Simulation summary

Formula & Space group & Case & Method & Remark & Result \\
\hline
Mg3CdTe4 & P-43m & O on Te's site, an ordered alloy & HSE & - & highest stable charge q 0.00 e \\
Bi3SbTe6 & R-3m & Si on Te's site, an ordered alloy, on the 6c site with 3 Bi neighbours at a mean 3.07 Å & r2SCAN+rVV10 with HSE06 band edges & a charge may not be stable; this method missed its lab check & highest stable charge q 4 e \\
HfZrO$_{4}$ (hafnium zirconium oxide) & P2$_{1}$ & Sc dopant on a Hf site ($\mathrm{Sc_{Hf}}$), alloy with an ordered atomic arrangement & HSE & not checked against measurements & highest stable charge q 1 e; lowest stable net charge -1 e \\
Ga$_{7}$AlAs$_{8}$ (gallium aluminum arsenide) & F$\bar{4}$3m & Mo dopant on a Ga site ($\mathrm{Mo_{Ga}}$), chemically ordered alloy, 4a site, 4 As neighbors, mean bond length 2.46 Å & r2SCAN with HSE06 band edges & - & highest stable charge q 1 e; lowest stable net charge -1 e \\
MgZn$_{3}$Se$_{4}$ (magnesium zinc selenide) & P$\bar{4}$3m & Cu in an interstitial position ($\mathrm{Cu_{i}}$), alloy with an ordered atomic arrangement & r2SCAN with HSE06 band edges & a lower state may be missing & highest stable charge q 1 e; lowest stable net charge 0.00 e \\
rutile GeO$_{2}$ & - & Fe in an interstitial position ($\mathrm{Fe_{i}}$) & r2SCAN with HSE06 band edges & a lower state may be missing; a further charge may be stable; a charge may not be stable & highest stable charge q 4 e \\
rhombohedral BaTiO3 & R3m & interstitial Ag & r2SCAN with HSE06 band edges & a further charge may be stable; a lower state may be missing & highest stable charge q 3 e; lowest stable net charge 0.00 e \\
InAl$_{3}$P$_{4}$ (indium aluminum phosphide) & P$\bar{4}$3m & Au in an interstitial position ($\mathrm{Au_{i}}$), alloy with an ordered atomic arrangement & HSE & a lower state may be missing; this method missed its lab check & highest stable charge q 1 e; lowest stable net charge -1 e \\